DFT results

Task: estimate the GFN1-xTB (tight binding) result for ε-Ti2N (P4_2/mnm, no. 136) (-1.5% strain applied along the [001] axis).
Answer: energy relative to the unstrained cell 1.749 meV/atom and uniaxial stress, positive in tension -3.365 GPa

Q: What does r2SCAN give for Ti3Co3Al2 (R32)?
A: The volume is 13.4 Å³ per atom.